C2K2MgO6 (space group R-3m, #166), Na at the Mg position, sublattice concentration 1/4 by HISS => calculated widest band gap in the vicinity of the Fermi level 7.206 eV, calculated gap between the highest occupied and lowest unoccupied levels 0.000 eV, cell spin magnetic moment 1 μ_B, maximum atom-resolved spin moment 0.038 μ_B
NiSn3Sr (space group I4mm, #107), K at the Sr position, sublattice concentration 1/5 by r2SCAN+SOC => electronic DOS in a window of about ±0.4 eV centered on the Fermi energy 0.354 states/eV per atom
Pb2S3Se3Sn4(110) surface (space group P2/m, #10), 7.2 Å thick layer by HSEsol => calculated E_g (direct) 0.964 eV
CoNi2Te2(110) surface (space group Ibam, #72), 10.3 Å thick layer by HISS => calculated bandgap 0.00 eV
ReCr5 (space group P-1) by PET-OMat-S (machine-learned potential) => K_0 236 GPa
ferroelectric LiNbO3, Se at the Li position, sublattice concentration 1/8 by r2SCAN meta-GGA => lattice constant a 5.219 angstrom, unit-cell parameter c 13.78 angstrom, mean distance between the dopant and its 6 nearest neighbours 2.444 angstrom, atomic volume change ΔΩ/Ω_0 2.458 %
Be2CuGaSe4 (space group I-42m, #121) by GGA-PBEsol => lattice constant a 5.354 angstrom, unit-cell parameter c 10.75 angstrom, D_calc 5.035 g/cc, mean nearest-neighbor separation 2.289 angstrom, average distance from Be to its 4 nearest neighbors 2.254 angstrom
AlCu3 (space group P6_3/mmc, #194), neutral interstitial H, 24-site supercell, μ_Al at the Al-rich limit by TPSS (remark: doubtful: it includes the strain energy of another functional's geometry) => formation enthalpy 0.64 eV
Al2InP3(010) surface (space group Cc, #9), 17.8 Å thick layer by GGA-PBEsol => electron affinity χ 4.37 eV
NbTi (space group P4/mmm, #123) by r2SCAN+SOC => ΔH_f 0.09 eV per atom
HLuTe (space group P-6m2, #187) by SevenNet-l3i5 (machine-learned potential) (remark: without LO-TO splitting) => highest Γ-point phonon frequency 1206 cm-1
Hf2In3Zr, (010)-oriented film, approximately 13 Å in thickness, {110}-oriented in the parent tetragonal frame, tin in place of the outermost indium by GGA-PBEsol (remark: doubtful) => electronic DOS in a window of about ±0.2 eV centered on the Fermi energy 0.648 states/eV per atom
CHf4N3 (space group P4/mmm, #123), neutral antisite N on the C sublattice, calculated in a cell of 32 atoms by HSE06 hybrid DFT => electronic DOS in a window of about ±0.4 eV centered on the Fermi energy 0.229 states/eV per atom
PbSnSe2 (space group P4/nmm), (001) surface, 12.1 Å film by GGA-PBEsol => γ_surf 0.22 J/m^2
BPt2 (space group P6_3/mmc, #194) by WC => electronic DOS in a window of about ±0.4 eV centered on the Fermi energy 0.503 states/eV per atom
Ca4Mg5Sc(110) surface (space group P4/mmm, #123), 5.4 Å thick layer by MACE-MPA-0 (machine-learned potential) => γ_surf 0.54 J/m^2